compound	space group	case	theory	remark	result
AuSbTe	C2/m, no. 12	-	r²SCAN+rVV10	-	atomic volume 25.8 Å³ per atom
B4As3P	P-43m, no. 215	-	r2SCAN meta-GGA	-	magnetization M 0.00 μ_B/atom
Rb3Po4O12	Im-3m, no. 229	-	DFT (PBEsol)	-	logarithmic average phonon frequency ω_log 38.1 meV; London magnetic penetration depth of the defect-free crystal 69 nm; clean-limit coherence length 92 nm; superconducting gap anisotropy on the Fermi surface 20 %; twice the first moment of the Eliashberg function α²F(ω) 1177 meV²
RhAlO3	R3m, no. 160	temperature: 300	HSE06 hybrid DFT	-	BTE-predicted c-direction phonon thermal conductivity κph at 300 K in HSE06 47.36 W/m·K
Cu4LiB10C10N10I5	Pm, no. 6	-	r²SCAN+rVV10	-	magnetization M 0.00 μ_B/atom
CrGa5Mn4Ag5Te15	Cm, no. 8	temperature: 300	r2SCAN meta-GGA	without scattering by spins	directionally averaged lattice thermal conductivity κl at 300 K for a monoisotopic composition (Peierls–Boltzmann equation, r2SCAN) 1.17 W/m·K; BTE-calculated LTC along the a axis at 300 K using r2SCAN 1.27 W/m·K; κL along b at 300 K (r2SCAN, phonon BTE) 0.93 W/m·K; lattice thermal conductivity along [001] at 300 K obtained by solving the BTE with r2SCAN force constants 1.29 W/m·K
Ti6Si2B	P-62m, no. 189	-	linear response in LDA	-	maximum Stoner factor 0.59
Ca2GeSe4	Pnma, no. 62	-	r2SCAN meta-GGA	-	magnetization M 0.00 μ_B/atom